According to r2SCAN+rVV10, the band of the antisymmetric C-H stretch of CH3 bonded to Si (4 modes per cell) at the reacting site after the step O-H* + SiMe3(NEt2) → O-SiMe2(NEt2)* + CH4 on (101) surface of α-cristobalite SiO2 with 4.9 Q³ silanols/nm² (in-plane cell area of 1.6 nm²) (remark: not checked against measurements; the product may have lower forms) has an IR intensity per cell with the field normal to the surface of 11 km/mol.